DFT results

formula  space group  system  theory  remark  result
clean Ru(0001) surface  -  reaction Hf(NMe2)4 → Hf(NMe2)3* + NMe2* (Hf(NMe2)4 = tetrakis(dimethylamido)hafnium) at a full inhibitor layer of butylamine (bound by BuNH2 → C4H10N* + ½ H2; 2.5 per nm²), 1.57 nm² cell, gas at 10 Pa  transition-state theory on optB88-vdW//r²SCAN+rVV10  not checked against measurements; from a constrained structure, not a true saddle; the inhibitors move aside, over an unknown barrier; with estimated vibrations  log10 of the rate constant of the reaction from the adsorbed state in s⁻¹ (250 °C) -19.6
aqueous conversion of [Zn(C3H5NO2S)(H2O)2] (distorted trigonal bipyramidal, singlet, ligand bound by 1 amine N, 1 carboxyl O and 1 thiol S) to [Zn(C3H5NO2S)(H2O)4] (octahedral, singlet, ligand bound by 1 amine N and 1 thiol S)  -  balanced by liquid water; ligand, in any protonation state: L-cysteinate  LC-ωPBE-D3(BJ)/SMD//B3LYP-D4 with no outer waters  not checked against measurements  standard Gibbs energy change at 25 °C 21.7 kJ/mol
tetragonal P42/nmc Hf0.5Zr0.5O2 with Sr substituting 6.25% of the cation sites and charge-compensating vacancies on 3.12% of the O sites  -  clamped to the polar phase's (111) plane at 0% biaxial strain, in its own lowest orientation, one quasi-random Hf15Zr15Sr2O62 cell  r²SCAN+rVV10  the tetragonal cell is distorted, and is tetragonal only on average  mean Bader charge of Sr 1.60 e; mean Bader charge of Hf 2.73 e; mean Bader charge of Zr 2.69 e; mean Bader charge of O -1.36 e
nickel monosilicide  Pnma, #62  B_i migration  r²SCAN+rVV10 on rescaled r²SCAN geometries  not checked against measurements; a lower path may have been missed  migration barrier for diffusion along [100] (without zero-point energy) 0.98 eV; migration barrier for diffusion along [100] (with zero-point energy from r2SCAN) 0.98 eV
single Ru adatom on Cu(111) with 0.25 ML Pt substituted into the top layer  -  -  RPBE  the same calculation in r2SCAN+rVV10 missed its lab check on metal adatoms; the added element's arrangement is assumed  adsorption energy from the free atom (negative if bound) -2.768 eV
Nb2Se3  P21/m  r2SCAN structure, axes b < a < c  r²SCAN + Boltzmann transport with a constant relaxation time  this method missed its lab check on Hall coefficients for a constant mean free path; a component's sign depends on the scattering that is assumed; so anisotropic that a polycrystal's value can lie far from the mean  ordinary weak-field Hall coefficient at 295 K (negative if electron-like) (averaged over directions) 5.13 ×10⁻¹⁰ m³/C
θ-CuAl2  I4/mcm  Ru on Al's site  RPBE  not checked against measurements  relaxation volume -6.1 Å³; slope of the formation energy with tensile biaxial strain in the (001) plane -31 meV/%; slope of the formation energy with tensile strain under uniaxial stress along [100] -10 meV/%
amorphous HfO2 surface with an OH density of 6.7 nm⁻²  -  reaction CF3C2H4SH → C3H4F3S* + H* (by S-H scission), 1.19 nm² cell, gas at 10 Pa  transition-state theory on r²SCAN+rVV10  this method missed its lab check on sticking probabilities; one patch of a glass that a learned potential made; with estimated vibrations  log10 of the prefactor of the reaction from the adsorbed state in s⁻¹ (250 °C) 13.6; log10 of the rate constant of the reaction from the adsorbed state in s⁻¹ (250 °C) 12.9
Ruddlesden-Popper phase Ba2HfO4  -  (001) film at +2% biaxial strain, space group I4/mmm, the ideal Ruddlesden-Popper cell's axes a ≤ b  PBEsol on r²SCAN+rVV10 geometries  not checked against measurements; functionals give different space groups  mean Born effective charge of Ba along a 2.52 e; mean Born effective charge of Ba along b 2.52 e; mean Born effective charge of Ba along c 3.03 e; mean Born effective charge of Hf along a 5.58 e; mean Born effective charge of Hf along b 5.58 e; mean Born effective charge of Hf along c 5.20 e
shorted Hf0.5Zr0.5O2-based FeCAP (Pca21 phase, (111) orientation) with Mo(111) electrodes  -  6 cation planes thick, ordered alloy, bcc Mo strained to fit the film, abrupt single-domain model, polarization counted from cubic fluorite  TASK on r²SCAN+rVV10 geometries  the same calculation in HSE06 missed its lab check; the electrode is strained by up to 7.2%  electron barrier (interface that the polarization points away from) 1.12 eV; electron barrier (interface that the polarization points toward) 1.49 eV; hole barrier (interface that the polarization points away from) 4.22 eV; hole barrier (interface that the polarization points toward) 3.85 eV
gas-phase reaction WCl5 + Si(OH)(OSiH3)3 → W(OSi(OSiH3)3)Cl4 + HCl  -  second reactant: a molecular model of a lone silanol; surface modeled: silica  PW6B95-D3(BJ)//ωB97X-D3(BJ)  not checked against measurements; strong spin-orbit coupling is left out  activation enthalpy at 298 K (from separated reactants, doublet path) -23.5 kJ/mol
Al2O3(0001) (α phase, clean surface)  -  surface O atom (bonded to 3 Al, and to Al of the adsorbate; level with the adsorbate-free surface's top heavy atom; one of 3 alike) beside reacted AlEt3 (split into C2H5Al (on O) and 2 × C2H5 (on Al)), coverage 0.73 per nm²  r²SCAN on r²SCAN+rVV10 geometries  other products may be lower  Bader charge of O (ground state) -1.70 e; Bader charge of O (with the core hole, counting its charge) -0.99 e; range of the initial-state O 1s shifts over the like atoms (highest less lowest) 0.22 eV